Rb2NiH4, (100) film, about 9 Å thick (on the ordered crystal's own axes), with F for the outermost H
functional: HSE12
computed bandgap energy: 4.10 eV

trigonal HgSbP(11-20) surface (P3m1), 5.8 Å thick
functional: DFT-r2SCAN
computed bandgap energy: 1.03 eV

monoclinic ZrSe2Cl2 (C2/m), atomically thin sheet, layer number N = 1
functional: HSE06+D3
computed bandgap energy: 2.40 eV

orthorhombic Mn3B4 (Immm)
functional: HSE03
computed bandgap energy: 0.00 eV
expt.: band gap = 0 eV (metallic, no gap)

Zn3CuO4 (Pm-3m)
functional: DFT-PBEsol
computed bandgap energy: 0.00 eV

orthorhombic Fr2TeS2(110) surface (Cmc21), 19.2 Å thick
functional: DFT-HSE06
computed bandgap energy: 2.33 eV

orthorhombic Bi2SSe2(100) surface (Pnma), 11.5 Å thick
functional: HSEsol
computed bandgap energy: 1.56 eV

Ti2NiAl3, (10-10)-oriented film, roughly 9 angstroms thick, using the ordered phase's crystallographic axes, outermost aluminum atoms replaced by copper
functional: HSE12
computed bandgap energy: 0.00 eV

tetragonal V4Rh4Co (I4/mmm)
functional: HISS
computed bandgap energy: 0.00 eV

tetragonal IrCoGe2(110) surface (P4/mmm), 4.1 Å thick
functional: PBEsol+SOC
computed bandgap energy: 0.00 eV

LaFeF6 (Fm-3m), (001) surface, 8.5 Å film
functional: HSE12
computed bandgap energy: 5.78 eV

rhombohedral In2Al3P3Sb2(11-20) surface (R3m), 8.3 Å thick
functional: DFT-HSE06
computed bandgap energy: 1.50 eV

ScCu4P2, (11-20)-oriented film, roughly 8 angstroms thick, using the ordered phase's crystallographic axes, outermost copper atoms replaced by silver
functional: DFT-PBEsol
computed bandgap energy: 0.00 eV

NiCu2Sn4 (C2/m), (001) surface, 15.4 Å film
functional: DFT-HSE06
computed bandgap energy: 0.00 eV

PtSe2Br2 (C2/m), sheet, 2 layers
functional: HLE17
computed bandgap energy: 0.62 eV

Zr8NO2, (10-10)-oriented film, roughly 12 angstroms thick, using the ordered phase's crystallographic axes, outermost oxygen atoms replaced by carbon
functional: DFT-HSE06
computed bandgap energy: 0.00 eV

CaRuBN (P4/nmm), (100) surface, 3.6 Å film
functional: DFT-HSE06
computed bandgap energy: 0.00 eV

Zr2PtPdGa2 (Amm2)
functional: DFT-r2SCAN
computed bandgap energy: 0.00 eV

orthorhombic YCoAl2(001) surface (Cmcm), 14.0 Å thick
functional: DFT-HSE06
computed bandgap energy: 0.00 eV

monoclinic HfTi2Te5Se (Cc)
functional: rev-vdW-DF2
computed bandgap energy: 0.00 eV

orthorhombic V2Rh3(010) surface (Immm), 5.4 Å thick
functional: DFT-r2SCAN
computed bandgap energy: 0.00 eV

triclinic Sn2SiGe3Se12 (P1)
functional: M06-SX
computed bandgap energy: 2.50 eV

trigonal ordered GaSe0.5S0.5 (P-3m1)
functional: HSE06@PBE
computed bandgap energy: 2.10 eV

tetragonal Fe4Pd4Ni(001) surface (I4/mmm), 7.2 Å thick
functional: DFT-HSE06
computed bandgap energy: 0.00 eV

PbSnSTe (P21/m), (010) surface, 4.3 Å film
functional: GW (G0W0 from r2SCAN)
computed bandgap energy: 2.45 eV

BaSr3Po4 (Pm-3m)
functional: HSE12s
computed bandgap energy: 2.12 eV

tetragonal Co4ZnGa3(110) surface (P4/mmm), 8.0 Å thick
functional: DFT-HSE06
computed bandgap energy: 0.00 eV

monoclinic Y6PSe3S2 (C2/m)
functional: DFT-HSE06
computed bandgap energy: 0.00 eV

tetragonal Ta2RuPt (I4/mmm)
functional: DFT-HSE06
computed bandgap energy: 0.00 eV

triclinic SnSb2TeSe3 (P1)
functional: DFT-HSE06
computed bandgap energy: 0.27 eV

monoclinic CoNi3 (C2/m)
functional: PBEsol+DMFT
computed bandgap energy: 0.00 eV

orthorhombic Sr3PdP4 (Immm)
functional: DFT-r2SCAN
computed bandgap energy: 0.00 eV